crystal & case & method & Bader charge q of the zinc atom [e] & total Bader charge of the ligands [e] & outward atomic displacement of Zn [Å] & d_min(Zn–surface) [Å] & number of bonds anchoring the zinc atom to the surface that remain \\
\hline
ZnF₂(110) with an extra ZnF₂ formula unit & added Zn atom (originally bonded to 5 F) carrying 1 Me2amd (the surface has 1 F fewer; Me2amd = N,N'-dimethylacetamidinate), lateral cell area of 1.65 nm² & r2SCAN+rVV10 & 1.39 & -0.37 & -0.04 & 1.92 & 4 \\